Calculations on BaY2S4 (space group Pnma, #62) with r2SCAN and r2SCAN+rVV10 yield a static relative permittivity of 13.8.

With r2SCAN+rVV10, we obtain for Ca3In2As4 (space group Pnnm, #58) a phonon free energy F_ph(50 K) of 27 meV atom⁻¹, a phonon free energy F_ph(100 K) of 22 meV atom⁻¹, a phonon free energy F_ph(200 K) of 1 meV atom⁻¹, a phonon free energy F_ph(298 K) of -32 meV atom⁻¹, a phonon free energy F_ph(600 K) of -176 meV atom⁻¹ and a phonon free energy F_ph(1000 K) of -426 meV atom⁻¹.

With r2SCAN+rVV10, we obtain for Ba2SrS3 (space group P-3m1, #164) (at 600 kelvin) a cutoff frequency for 50% of the phonon heat transport of 42 cm-1 and a cutoff frequency for 90% of the phonon heat transport of 105 cm-1.

Calculations on Mo3B2 (space group P4/mbm, #127) with r2SCAN yield a mean coefficient of linear thermal expansion at 1000 K of 7.5 10⁻⁶/K and a mean coefficient of linear thermal expansion at 1300 K of 7.6 10⁻⁶/K.

Calculations on SrCaSn2O6 (space group Pmn2_1, #31) with r2SCAN yield a per cent change in a-axis length for a unit-cell volume change of 1 per cent of 0.35, a per cent change in b-axis length for a unit-cell volume change of 1 per cent of 0.32 and a Δc/c (%) per 1% ΔV/V of 0.33.

With r2SCAN, we obtain for BiMgIrO6 (space group P-31c, #163) (at 300 kelvin) a median velocity of phonons carrying heat along the best-conducting direction of 1.9 km s⁻¹ and a median phonon scattering time for heat-carrying modes in the direction of best heat conduction of 12 ps.

With r2SCAN+U, we obtain for trirutile Cr2WO6 an average on-site IFC (Cr) of 345 N/m, an average on-site IFC (W) of 563 N/m and an average on-site IFC (O) of 255 N/m.

With r2SCAN+U, we obtain for Ni9O10 (space group P-1, #2) a phonon free energy F_ph(50 K) of 64 meV atom⁻¹, a phonon free energy F_ph(100 K) of 63 meV atom⁻¹, a phonon free energy F_ph(200 K) of 56 meV atom⁻¹, a phonon free energy F_ph(298 K) of 41 meV atom⁻¹, a phonon free energy F_ph(600 K) of -40 meV atom⁻¹ and a phonon free energy F_ph(1000 K) of -205 meV atom⁻¹.